First-principles data

We ran r²SCAN+rVV10 on Y₆SbAs₂Se₃ (C2/m) and found that its minimum Y–As interatomic distance is 2.84 angstrom, its minimum Y–Se interatomic distance is 2.87 angstrom and its minimum Y–Sb interatomic distance is 2.97 angstrom.
We ran r2SCAN meta-GGA on ZrRh2Pt8 (C2/m) and found that its minimum Rh–Pt interatomic distance is 2.73 angstrom, its first-neighbor distance r(Pt–Pt) is 2.74 angstrom and its minimum Zr–Pt interatomic distance is 2.78 angstrom.
We ran r2SCAN meta-GGA on Zn₂Na₄GeSi (Amm2) and found that its minimum Zn–Si interatomic distance is 2.35 angstrom, its minimum Zn–Ge interatomic distance is 2.40 angstrom, its minimum Na–Si interatomic distance is 3.11 angstrom and its minimum Na–Ge interatomic distance is 3.12 angstrom.
We ran r2SCAN meta-GGA on Ga₆NiSr (P4/mmm) and found that its first-neighbor distance r(Ga–Ga) is 2.48 angstrom, its minimum Ni–Ga interatomic distance is 2.49 angstrom and its minimum Sr–Ga interatomic distance is 3.26 angstrom.
When InZnRhTi (F4̄3m) is calculated with r2SCAN meta-GGA, the minimum Rh–In interatomic distance is 2.74 angstrom, the minimum Ti–Rh interatomic distance is 2.74 angstrom and the minimum Ti–Zn interatomic distance is 2.74 angstrom.
When TaTl₂KS₄ (Pmn2₁) is calculated with r²SCAN+rVV10, the minimum Ta–S interatomic distance is 2.26 angstrom, the minimum Tl–S interatomic distance is 2.85 angstrom and the minimum K–S interatomic distance is 3.07 angstrom.
When Au₃CuCa₄ (Pmm2) is calculated with r2SCAN meta-GGA, the minimum Cu–Au interatomic distance is 2.65 angstrom, the first-neighbor distance r(Au–Au) is 2.87 angstrom, the minimum Ca–Cu interatomic distance is 3.01 angstrom and the minimum Ca–Au interatomic distance is 3.03 angstrom.
We ran r2SCAN meta-GGA on IrHfY (Pnma) and found that its minimum Hf–Ir interatomic distance is 2.61 angstrom and its minimum Y–Ir interatomic distance is 2.87 angstrom.